Q: What does r2SCAN+rVV10 give for the band of the torsion of CH3 bonded to Si (2 modes per cell) at the reacting site after the step Si-H* + SiMe3(NMe2) → Si-SiMe3* + HNMe2 on 4H-SiC(0001), with one H on each top Si atom (1.0 nm² cell) (remark: not checked against measurements; the product may have lower forms; less sure, as it couples to atoms that were held)?
A: The infrared intensity (per cell, field normal to the surface) is 0.2 km/mol.

Q: What does r²SCAN give for an O atom (bonded to 2 In and 1 Ga; to 2 In, 1 Ga and 1 Zn without the defect; 3.91 Å from the defect) at interstitial H (charge +1; as a hydroxyl; nearest metals Ga at 2.3 Å, In at 2.4 Å, Ga at 2.5 Å, Ga at 2.8 Å and In at 3.0 Å) in amorphous oxide with a metal composition of In:Ga:Zn = 2:1:1 (remark: not checked against measurements; a learned potential made the glass; without the cell's charged background, about 0.2 eV higher per unit of positive charge; with the core hole its sign may differ)?
A: The initial-state O 1s binding-energy shift (relative to its element's mean in the defect-free film) is -0.38 eV and the initial-state O 1s binding-energy shift (relative to the same atom without the defect) is -0.35 eV.

Task: estimate the HSE06 (relaxed in HSE06) result for amorphous indium gallium zinc oxide (In:Ga:Zn = 2:3:1 in atomic ratio) with interstitial hydrogen (independent structural model 5 with 174 atoms) (remark: a learned potential made the glass; not checked against measurements; the RPA puts such levels lower in energy).
Answer: transition level below conduction band (+1/-1, between each charge's most stable site, counting only the hydride at -1) -0.84 eV and transition level below conduction band (+1/-1, between each charge's most stable site) -0.68 eV

Task: estimate the r2SCAN+rVV10//rev-vdW-DF2 result for CH<sub>3</sub>NC(ads) → CH<sub>2</sub>NC(ads) + H(ads) on the Co(0001) surface (remark: not checked against measurements).
Answer: reaction energy (each species adsorbed separately) 0.38 eV

Q: What does r²SCAN give for interstitial O at the coincidence interface of C54 TiSi2(001) with Ru(0001) (1 solute atom per 0.79 nm², 1:3 surface cell match, 29.9° rotation, Ru strained by 2% and 1.4%, a < b < c setting) (remark: this method missed its lab check; an idealized interface, with no sites tried inside the Ru; the conductor would break within itself first)?
A: The Rice-Wang change in the work of separation per solute atom (negative if embrittling) (solute on the TiSi2 fracture surface) is -2.32 eV and the change in the work of separation per area (solute on the TiSi2 fracture surface) is -0.47 J/m².

Q: What does PBE0-D3(BJ)/SMD//B3LYP-D4 with no outer waters give for the aqueous conversion of [Zr(C2H4NO2)(OH)3(H2O)] (distorted octahedral, singlet, ligand bound by 1 O on N and 1 carbonyl O, protonated at amide N) to [Zr(C2H4NO2)(OH)3] (trigonal bipyramidal, singlet, ligand bound by 1 O on N and 1 carbonyl O, protonated at amide N) (balanced by liquid water; ligand, in any protonation state: acetohydroxamate) (remark: not checked against measurements)?
A: The standard Gibbs energy change at 25 °C is 9.3 kJ/mol.

Task: estimate the PBEsol result for a perfect crystal of C11b WSi2 (mode I loading normal to (101) at 0 K, fixed cross-section, no shear, slip suppressed by the minimum cell size, tension positive).
Answer: normal stress (at 18% strain) 42.4 GPa, normal stress (at 21% strain) 43.5 GPa, normal stress (at 24% strain) 43.6 GPa, normal stress (at 24.75% strain) 43.5 GPa, normal stress (at 25.5% strain) 43.3 GPa and normal stress (at 27% strain) 42.7 GPa

Q: What does rev-vdW-DF2 give for CH<sub>3</sub>CH(CH<sub>3</sub>)NC(CH<sub>3</sub>)N(ads) → CH<sub>3</sub>C(CH<sub>3</sub>)NC(CH<sub>3</sub>)N(ads) + H(ads) on the Cu(111) surface?
A: The C-H distance in the transition state (breaking bond) is 1.68 Å, the magnitude of the transition state's imaginary frequency (rigid slab) is 770 cm-1, the net Bader charge on the adsorbate in the transition state is -0.75 e and the zero-point correction to the forward barrier is -0.21 eV.